Simulation summary

crystal & symmetry & case & functional & remark & result \\
\hline
monoclinic NbWS$_4$ & Cm, no. 8 & - & PBE+D3(BJ) & - & shortest bond length from S to its first coordination sphere 2.407 Å; longest S–neighbour distance in the first coordination sphere 2.464 Å \\
monoclinic W$_3$SnS$_6$Se$_2$ & Pm, no. 6 & - & PBE+D3(BJ) & - & shortest bond length from S to its first coordination sphere 2.389 Å; longest S–neighbour distance in the first coordination sphere 2.569 Å \\
monoclinic PtSn$_2$Nb$_2$S$_{10}$ & Cm, no. 8 & +3% [001]/[010] shear strain & PBE+D3(BJ) & - & shortest bond length from S to its first coordination sphere 2.308 Å \\
monoclinic WMoS$_2$Se$_2$ & Cm, no. 8 & - & PBE+D3(BJ) & - & shortest bond length from S to its first coordination sphere 2.404 Å; longest S–neighbour distance in the first coordination sphere 2.412 Å \\
monoclinic Li$_2$GeS$_3$ & Cc, no. 9 & - & GGA-PBE & - & shortest bond length from S to its first coordination sphere 2.184 Å; longest S–neighbour distance in the first coordination sphere 2.619 Å \\
In6TeSSe4 & Cm & - & PBE+D3(BJ) & - & shortest bond length from S to its first coordination sphere 2.585 Å; longest S–neighbour distance in the first coordination sphere 2.630 Å \\
monoclinic SeS & P2, no. 3 & pressurized to 4.5 GPa & PBE+D3(BJ) & doubtful & shortest bond length from S to its first coordination sphere 2.106 Å \\
monoclinic Pb$_6$S$_3$SeTe$_2$ & P2/m, no. 10 & - & GGA-PBE & - & shortest bond length from S to its first coordination sphere 2.989 Å; longest S–neighbour distance in the first coordination sphere 3.110 Å \\
ordered PdTe$_{0.5}$Se$_{0.5}$S & Pc, no. 7 & - & r²SCAN & - & shortest bond length from S to its first coordination sphere 2.263 Å; longest S–neighbour distance in the first coordination sphere 2.427 Å \\
monoclinic SnPtS$_4$ & P2/m, no. 10 & - & PBE+D3(BJ) & - & shortest bond length from S to its first coordination sphere 2.403 Å; longest S–neighbour distance in the first coordination sphere 2.579 Å \\
monoclinic TaVS$_5$ & Pm, no. 6 & - & GGA-PBE & - & shortest bond length from S to its first coordination sphere 2.219 Å; longest S–neighbour distance in the first coordination sphere 2.883 Å \\
monoclinic Bi$_3$SbS$_2$Te$_4$ & Cm, no. 8 & - & DFT-LDA & - & shortest bond length from S to its first coordination sphere 2.589 Å; longest S–neighbour distance in the first coordination sphere 3.175 Å \\
monoclinic BaSnS$_2$ & P2$_1$/c, no. 14 & - & DFT-LDA & - & shortest bond length from S to its first coordination sphere 2.508 Å; longest S–neighbour distance in the first coordination sphere 2.604 Å \\
monoclinic NiCuSe$_2$S$_2$ & P2/m, no. 10 & - & GGA-PBEsol & - & shortest bond length from S to its first coordination sphere 2.107 Å; longest S–neighbour distance in the first coordination sphere 2.500 Å \\